We ran optB86b-vdW on Sn<sub>4</sub>TeSe<sub>3</sub> (space group Pm) and found that its net magnetization is 0.0 μB per atom.
We ran r2SCAN on Pd4CuAl (space group C2/m) and found that its net magnetization is 0.0 μB per atom.
We ran r2SCAN on Ba<sub>8</sub>Ta<sub>7</sub>ReO<sub>16</sub>N<sub>8</sub> (space group P4mm) and found that its net magnetization is 0.0 μB per atom.
When La<sub>4</sub>WSi<sub>5</sub>O<sub>18</sub> (space group P1) is calculated with r2SCAN, the net magnetization is 0.1 μB per atom.
We ran r2SCAN on Ti2Ge3Si (space group Pmma) and found that its net magnetization is 0.0 μB per atom.
We ran r2SCAN on Sc<sub>10</sub>Pb<sub>4</sub>C<sub>3</sub> (space group I4/mmm) and found that its net magnetization is 0.0 μB per atom.
We ran r2SCAN+rVV10 on Ag<sub>2</sub>GaAlSe<sub>4</sub> (space group I-4) and found that its net magnetization is 0.0 μB per atom.
We ran r2SCAN on L12 Pt<sub>3</sub>Pb and found that its net magnetization is 0.0 μB per atom.
We ran HSE06 on CuNiV<sub>4</sub>O<sub>12</sub> (space group C2) (remark: the magnetic order is undecided) and found that its net magnetization is 0.2 μB per atom.
We ran r2SCAN on Sc<sub>6</sub>O<sub>5</sub> (space group C2/m) and found that its net magnetization is 0.0 μB per atom.
When FeNi<sub>4</sub>Zn<sub>3</sub> (space group P4/mmm) is calculated with r2SCAN (remark: the magnetic order is undecided), the net magnetization is 0.0 μB per atom.
When CsIr<sub>2</sub>O<sub>6</sub> (space group Fd-3m) is calculated with r2SCAN (remark: the magnetic order is undecided), the net magnetization is 0.1 μB per atom.
When BaCuS<sub>3</sub> (space group P2<sub>1</sub>/c) is calculated with r2SCANh, the net magnetization is 0.0 μB per atom.
When Nd<sub>2</sub>BiN (space group P4/nmm) is calculated with r2SCAN+rVV10 (remark: 4f moments left out), the net magnetization is 0.0 μB per atom.
When CoAl<sub>7</sub>W<sub>8</sub>O<sub>32</sub> (space group Cm) is calculated with r2SCAN+U, the net magnetization is 0.0 μB per atom.
We ran r2SCAN on LuRhSn (space group P-62m) and found that its net magnetization is 0.0 μB per atom.
When HfW15B16 (space group C2) is calculated with r2SCAN, the net magnetization is 0.0 μB per atom.
When La<sub>3</sub>Cu<sub>4</sub>Ga<sub>4</sub> (space group Immm) is calculated with r2SCAN, the net magnetization is 0.0 μB per atom.
We ran r2SCAN+rVV10 on wurtz-stannite Cu<sub>2</sub>MnSiSe<sub>4</sub> and found that its net magnetization is 0.0 μB per atom.
When K2ZnTe2 (space group Ibam) is calculated with r2SCAN+rVV10, the net magnetization is 0.0 μB per atom.
We ran r2SCANh on Mg32Si15C (space group Im-3m) and found that its net magnetization is 0.0 μB per atom.
We ran r2SCAN+rVV10 on Sr<sub>3</sub>GdAl<sub>8</sub> (space group R3m) (remark: the magnetic order is undecided) and found that its net magnetization is 0.0 μB per atom.
When Co<sub>4</sub>RuGa (space group C2/m) is calculated with r2SCAN, the net magnetization is 1.5 μB per atom.
We ran HSE06 on Bi<sub>8</sub>In<sub>3</sub>AlNb<sub>4</sub>O<sub>28</sub> (space group P2/m) and found that its net magnetization is 0.0 μB per atom.